First-principles data

We ran harmonic transition-state theory on r²SCAN+rVV10//rev-vdW-DF2 on the reaction Ir(C2H4)2(acac)* → Ir(CH3C(O)CC(CH3)O)(C2H4)2* + H* on Ir(111) precovered with 5.6 CO per nm² (1.61 nm² cell, acac: acetylacetonate) (remark: the same calculation in rev-vdW-DF2 missed its lab check on clean surfaces' barriers; the barrier may be too high, as the path starts above the reactants' lowest state; may be too fast, as any rise to the separated fragments isn't counted) and found that its log10 of the forward rate constant in s⁻¹ (200 °C) is 5.5, its log10 of the forward rate constant in s⁻¹ (300 °C) is 6.7, its log10 of the forward rate constant in s⁻¹ (400 °C) is 7.6 and its log10 of the reaction probability per collision from the gas (300 °C, if the layer doesn't block it) is 0.0.
We ran harmonic transition-state theory on r²SCAN+rVV10//rev-vdW-DF2 on the reaction CH3C(C)CH* → CH2C(C)CH* + H* on Al/Cu-terminated θ-CuAl2(101) (remark: the same calculation in rev-vdW-DF2 missed its lab check on barriers) and found that its log10 of the forward rate constant in s⁻¹ (200 °C) is -0.9, its log10 of the forward rate constant in s⁻¹ (300 °C) is 1.5, its log10 of the forward rate constant in s⁻¹ (400 °C) is 3.2 and its log10 of the backward rate constant in s⁻¹ (300 °C, per site at unit coverages) is 4.5.
We ran harmonic transition-state theory on RPBE//rev-vdW-DF2 on the reaction Ru(cymene)(chd)* + O* → Ru(cymene)* + cyclo[CH(O)CH2CH2CHCHCH]* on Ru(0001) precovered with 7.5 O per nm² (1.59 nm² cell, chd: 1,3-cyclohexadiene, cymene: p-cymene) (remark: includes a transfer of charge that depends on the cell, and is probably overstated; the path may rise further; only an estimate, as no saddle converged; may be too fast, as any rise to the separated fragments isn't counted) and found that its log10 of the forward rate constant in s⁻¹ (200 °C, per site at unit coverages) is -5.3, its log10 of the forward rate constant in s⁻¹ (300 °C, per site at unit coverages) is -2.1 and its log10 of the forward rate constant in s⁻¹ (400 °C, per site at unit coverages) is 0.2.
When the reaction Rh(C2H4)2(acac)* → Rh(C2H4)2* + acac* on Rh(111) precovered with 7.6 CO per nm² (1.57 nm² cell, acac: acetylacetonate) is calculated with harmonic transition-state theory on optB88-vdW//rev-vdW-DF2 (remark: the same calculation in rev-vdW-DF2 missed its lab check on clean surfaces' barriers; the barrier may be far too high, as the path may not begin at the reactant's lowest pose; DFT didn't follow the whole path; may be too fast, as any rise to the separated fragments isn't counted), the log10 of the forward rate constant in s⁻¹ (200 °C) is 2.9, the log10 of the forward rate constant in s⁻¹ (300 °C) is 4.9, the log10 of the forward rate constant in s⁻¹ (400 °C) is 6.3 and the log10 of the reaction probability per collision from the gas (300 °C, if the layer doesn't block it) is -0.4.